Calculated properties

Crystal	System	Method	Remark	T$_{max}$ of the ALD window (temperature scan from 50 to 400 °C) [°C]
thermal ALD of Rh on Rh(111) from Rh(CH2CHCHCH2)Cp, then H2	doses: 10 Pa for 2 s then 100 Pa for 10 s, with 5 s purges	a mean-field microkinetic model on optB88-vdW//rev-vdW-DF2 (worse than guessing on published processes)	this model missed its lab check; the precursor already loosens a ligand as it lands; the model has no sink for the precursor's carbon, so any that stays limits growth; no sign that the precursor is stable	400
Ru(dmbd)(CO)$_{3}$/HCOOH thermal ALD process for Ru on Ru(10$\bar{1}$5)	doses: 10 Pa for 2 s then 100 Pa for 10 s, with 5 s purges, dmbd: 2,3-dimethylbutadiene	a mean-field microkinetic model on optB88-vdW//rev-vdW-DF2 (worse than guessing on published processes)	this model missed its lab check; every site acts as a step edge in the model; the model has no sink for the precursor's carbon, so any that stays limits growth; no sign that the precursor is stable	400
Ir deposition on an Ir(111) substrate by thermal ALD with sequential exposures to IrCl(CO)$_{3}$ and then H$_{2}$O	doses: 10 Pa for 2 s then 100 Pa for 10 s, with 5 s purges	a mean-field microkinetic model on optB88-vdW//rev-vdW-DF2 (worse than guessing on published processes)	this model missed its lab check; the model has no sink for the precursor's carbon, so any that stays limits growth; no sign that the precursor is stable; near this end, growth that counts as self-limited may still rise with the dose	250